DFT results

* ordered Mg0.4Cd0.4Hg0.2Se0.2Te0.8 [Cm], -1% biaxial strain parallel to (010): HSE (remark: without LO-TO splitting) highest-frequency Γ mode without LO–TO splitting 283 cm^-1
* Zr4CdGa intermetallic [I422], under uniaxial strain of +2% in the [110] direction: GGA-PBEsol (remark: without LO-TO splitting) highest-frequency Γ mode without LO–TO splitting 270 cm^-1
* InSb3SeTe5 [R3m], on the lattice of BiSb3SeTe5: rVV10 (remark: without LO-TO splitting) highest-frequency Γ mode without LO–TO splitting 159 cm^-1
* HfAg2 intermetallic [P6/mmm]: N12 (remark: without LO-TO splitting) highest-frequency Γ mode without LO–TO splitting 183 cm^-1
* TiRh4Zn2Ge (titanium rhodium zinc germanide) [P4/mmm]: PET-OMat-S (machine-learned potential) (remark: without LO-TO splitting) highest-frequency Γ mode without LO–TO splitting 273 cm^-1
* ZrPtGe (zirconium platinum germanide) [F-43m]: DFT-LDA (remark: without LO-TO splitting) highest-frequency Γ mode without LO–TO splitting 218 cm^-1
* Ca2Ni3As (calcium nickel arsenide) [R-3m]: r²SCAN (remark: without LO-TO splitting) highest-frequency Γ mode without LO–TO splitting 237 cm^-1
* RbTaF6 (rubidium hexafluorotantalate(V)) [Fm-3m]: r²SCAN (remark: without LO-TO splitting) highest-frequency Γ mode without LO–TO splitting 693 cm^-1
* GaSbTeO6 [P312]: GGA-PBEsol (remark: without LO-TO splitting) highest-frequency Γ mode without LO–TO splitting 636 cm^-1
* Sn5STe4 [C2/m]: SevenNet-l3i5 (machine-learned potential) (remark: without LO-TO splitting) highest-frequency Γ mode without LO–TO splitting 142 cm^-1
* Y4AsP2Se [P2/m], +1.5% biaxial strain parallel to (001): r²SCAN (remark: without LO-TO splitting) highest-frequency Γ mode without LO–TO splitting 298 cm^-1
* Al6As5Sb [P3m1]: r²SCAN (remark: without LO-TO splitting) highest-frequency Γ mode without LO–TO splitting 389 cm^-1